First-principles data

Calculations on hexagonal wurtzite CdSe (P6₃mc) containing 4.9×10²⁰ Cl per cm³ on Se sites, 2.78% of them (neutral impurity centers of point symmetry 3m, periodically repeated, lattice vectors from the r2SCAN+rVV10 pristine crystal) with r2SCAN (remark: not checked against measurements) yield an avg. NN bond length at the Cl atom of 2.790 Å, a distance from Cl to its closest neighboring atom of 2.789 Å, a longest bond length around Cl of 2.794 Å, a Cl off-center displacement of 0.00 Å and a mean undoped-host bond length at the substitution site of 2.642 Å.